Computed values

compound & symmetry & system & lab value & theory & remark & result \\
\hline
tetragonal Cu$_{3}$NbO$_{4}$ & No. 121 & (101)-oriented surface & - & r²SCAN & perhaps lowered by a distortion & surface energy 0.31 J/m² \\
trigonal MgMn$_{2}$P$_{2}$ & No. 164 & - & - & r²SCAN & - & shear modulus 36 GPa; Young's modulus 91 GPa \\
monoclinic Mn$_{5}$Sc$_{3}$Ti$_{4}$O$_{16}$ & No. 10 & (011)-oriented surface & - & r²SCAN & - & surface energy 1.24 J/m² \\
YB3C3 & Pm-3n & - & - & r²SCAN & - & volume 7.9 Å³ per atom \\
NiWO4 & I41md & - & NiWO4 (monoclinic, P2/c): formation enthalpy -1128.8 kJ/mol (298 K) & r2SCAN+U & - & formation energy -1.88 eV per atom \\
rhombohedral Ca$_{2}$YPt$_{2}$ & No. 148 & - & - & r²SCAN & - & volume 25.0 Å³ per atom \\
tetragonal CaPd$_{2}$Ga$_{2}$ & No. 139 & (103)-oriented surface & - & GGA-PBEsol & - & work function 4.00 eV \\
Cr2Al3SiC & Fd-3m & - & - & GGA-PBEsol & - & shear modulus 32 GPa; Young's modulus 89 GPa \\
NbFeGe2 & Pbam & - & - & r²SCAN & - & magnetic moment 0.00 μB per atom \\
Ca6MgCu22 & Fm-3m & - & - & r²SCAN & - & formation energy -0.09 eV per atom \\
monoclinic zinc nitride (Zn$_{3}$N$_{2}$) & No. 12 & - & - & r²SCAN & - & volume 12.4 Å³ per atom \\
monoclinic NaNi$_{2}$O$_{4}$ & No. 11 & - & - & r2SCAN+U, with faces that a learned potential relaxed and DFT didn't & - & formation energy of a 5 nm particle, from slabs that a learned potential relaxed and DFT didn't -1.070 eV per atom \\